Q: What does r²SCAN+rVV10 give for CsTmCoS3 (Cmcm) (at 300 K)?
A: The median speed (heat carriers along the worst direction) is 1.3 km/s and the median lifetime (heat carriers along the worst direction) is 21 ps.

Q: What does HSE06 + SOC give for holes in MgSeO4 (Pnma)?
A: The Seebeck coefficient at 900 K (doping 1e+18 per cm³) is 806 μV/K, the Seebeck coefficient at 900 K (doping 1e+19 per cm³) is 608 μV/K, the Seebeck coefficient at 900 K (doping 1e+20 per cm³) is 410 μV/K and the Seebeck coefficient at 900 K (doping 1e+21 per cm³) is 215 μV/K.

Task: estimate the r²SCAN+rVV10 result for CrS8W3 (P-6m2, #187).
Answer: calculated band gap with spin-orbit coupling 0.00 eV

Task: estimate the r²SCAN result for Cu3Au-type GeMn3.
Answer: rms displacement along one axis at 0 K (Mn) 0.043 Å and rms displacement along one axis at 0 K (Ge) 0.040 Å